Computed values

monoclinic zirconia, Ti_Zr-O_i complex, minimum-energy configuration at every charge state by DFT (r2SCAN) (remark: the supercell may bias an open shell's anisotropy; not checked against measurements) → lowest diagonal component of the elastic dipole tensor in its principal axes, for charge state +1 and a Fermi level at the valence band edge (positive if it swells the crystal) -8.2 eV, intermediate principal value of the force dipole tensor (elastic dipole, positive for dilation of the crystal) in the +1 charge state, E_F at the valence band top 4.2 eV, largest principal value of the elastic dipole tensor in charge state +1 with the Fermi level at the VBM (positive for lattice expansion) 6.7 eV
amorphous In-Ga-Zn oxide (In:Ga:Zn = 2:3:1), O atom (neighbours Ga at 1.80 Å (which has 4 O), Zn at 1.98 Å (4 O), In at 2.09 Å (5 O); 2.94 Å from the defect) at interstitial H (charge -1; as H on metal; nearest metals In at 2.0 Å, In at 2.0 Å, Ga at 2.6 Å, Zn at 3.2 Å and In at 3.3 Å) by LAK ΔSCF on r2SCAN geometries (remark: not checked against measurements; a learned potential made the glass; usually not the lowest form at this charge; without the cell's charged background, about 0.2 eV higher per unit of positive charge) → O 1s XPS binding energy shift vs. the mean over O atoms in the defect-free film -0.30 eV
(Mg, Nb) co-doped monoclinic HfO2 (P21/c) with 6.25% Mg and 12.5% Nb on the cation sites, 0 GPa, Hf26Nb4Mg2O64 quasirandom supercell, single configuration by DFT-PBEsol (remark: not checked against measurements) → average high-frequency dielectric constant ε_∞ 5.12
reaction Me-amd* → CH3NC(CH3)NCH2* + H* on Ru(10-15) precovered with 17.7 Si per nm², 1.35 nm² cell, Me-amd: N,N'-dimethylacetamidinate by harmonic transition-state theory on rev-vdW-DF2 (remark: this method missed its lab check on clean surfaces' barriers; the surface itself rearranges; the layer rearranges into a lower form than its reference; the layer is metastable; a lower path, on which other bonds change too, may exist) → decadic logarithm of the forward rate coefficient in s⁻¹ at 200 °C -4.3, decadic logarithm of the forward rate coefficient in s⁻¹ at 300 °C -1.4, decadic logarithm of the forward rate coefficient in s⁻¹ at 400 °C 0.8
c-indium oxide, Ag_In center, charge +1, spin 1/2, on the In site with 6 O at a mean 2.18 Å, about Ci symmetry, nucleus: In with 6 O at 2.11 to 2.22 Å, 3.84 Å from the atom with the most spin, mean of 2 alike by PBEsol on HSE06 geometries (remark: the isotropic part lacks core polarization) → Fermi contact hyperfine parameter a of ¹¹⁵In -5.86 MHz, anisotropic ¹¹⁵In hyperfine interaction constant b (A∥ = a + 2b) 0.75 MHz
4H-SiC (space group P63mc), N on C's site next to Ti on Si's site, 4H polytype, charge 0, spin 1/2, on the hexagonal site of C and the quasi-cubic site of Si, about Cs symmetry, nucleus: Si with 4 C at 1.83 to 1.90 Å, 3.11 Å from the atom with the most spin, mean of 2 alike by hybrid DFT (HSE06) (remark: rough, as it's sensitive to the k-mesh; the isotropic part lacks core polarization) → isotropic HFCC of ²⁹Si -26.7 MHz, anisotropic ²⁹Si hyperfine constant b (A∥ = a + 2b) -1.40 MHz
hydroxylated (101) face of α-cristobalite SiO2 with 4.9 OH nm⁻² present as single silanols, band of the bend of OH bonded to Si (mixed with the Si-O stretch of OH bonded to Si; 2 modes per cell) at the reacting site after the step O-MoCl4* + H2O → O-MoCl3(OH)* + HCl (earlier: MoCl5 binds at O-H and loses Cl as HCl), 1.6 nm² per periodic cell by r2SCAN+rVV10 (remark: such values missed their lab check in r2SCAN+rVV10; the product may have lower forms) → harmonic band position averaged over modes with intensities as weights 1007 1/cm
CoSi2 (cobalt disilicide) (space group Fm-3m), added Si atom, kick-out configuration on an Co site by PBEsol + defect scattering theory (remark: not checked against measurements; less reliable, as a host atom has left its site) → residual resistivity per atomic percent in the dilute limit 14.9 μΩ cm per at.%